DFT results

RbBaGaTe3 [Cmcm] was studied in r²SCAN+rVV10, where its energy above the hull (EAH) equals 74 meV per atom, its atomization energy per atom equals 3.46 eV atom⁻¹, its volumetric mass density equals 4.68 g/cm3 and its E_form (SOC) equals -1.192 eV atom⁻¹.

monoclinic BiAg5O4 [P21/c, monoclinic] was studied in r2SCAN, where its average Ag Bader charge equals 0.50 e, its average Bi Bader charge equals 1.88 e and its average O Bader charge equals -1.10 e.

Within r2SCAN, NiPdGaAl [F-43m] is found to have a Ni 3d electron count per atom (filled states) of 9.0, an EF-referenced center of mass of the occupied Ni 3d partial DOS of -2.00 eV, a Pd 4d electron count per atom (filled states) of 9.3, an EF-referenced center of mass of the occupied Pd 4d partial DOS of -4.33 eV, a Ga 4s electron count per atom (filled states) of 1.0 and an EF-referenced center of mass of the occupied Ga 4s partial DOS of -8.00 eV.

monoclinic MgCuAg2Ba2F14 [C2/c, monoclinic] was studied in r2SCAN, where its hole eff. mass (a direction) equals 45 mₑ.

HfZrZn [Fmmm] was studied in r2SCAN, where its elastic modulus c44 equals 61.5 GPa, its elastic modulus c55 equals 29.3 GPa and its elastic modulus c66 equals 9.7 GPa.

hexagonal MnTi6Ge2 [P-62m, hexagonal] was studied in r2SCAN, where its average spin moment ms per Mn site including the moments it induces equals 2.84 μB.

Within r2SCAN, CaNi4Zn8 [I4/mmm] is found to have an interband part of Im ε(ω) at a photon energy of 3 eV of 16 and an interband part of Im ε(ω) at a photon energy of 5 eV of 4.9.

AgTe2S4 [C2/m] was studied in r²SCAN+rVV10, where its elastic modulus c44 equals 3.2 GPa, its elastic modulus c55 equals 7.7 GPa, its elastic modulus c66 equals 14.4 GPa, its elastic modulus c15 equals 5.1 GPa, its elastic modulus c25 equals 4.9 GPa and its elastic modulus c35 equals -0.3 GPa.